{"compound": "Ca2SnO4", "space_group": "Pbam", "system": "element: Sn", "method": "r2SCAN, calibrated", "isomer shift of ¹¹⁹Sn [mm/s]": 0.27}
{"compound": "Cu5Sn2Te7", "space_group": "C2, No. 5", "system": "element: Sn", "method": "r2SCAN, calibrated", "isomer shift of ¹¹⁹Sn [mm/s]": 2.18}